Computed values

compound  symmetry  method  result
HgSnF6  R-3  hybrid DFT (HSE06)  computed direct band gap 4.51 eV; computed electronic band gap E_g with SOC included 4.37 eV; computed minimum direct band gap with spin-orbit coupling 4.37 eV
CdHfK₂S₄  P2/m, #10  DFT (r2SCAN)  computed direct band gap 1.50 eV; computed electronic band gap E_g with SOC included 1.37 eV
LiRb₂Te₂Tl  Ibam, #72  r²SCAN+rVV10  computed direct band gap 1.62 eV; computed electronic band gap E_g with SOC included 1.37 eV
CdO₆Ru₂  P3̄1m, #162  hybrid DFT (HSE06)  computed direct band gap 1.86 eV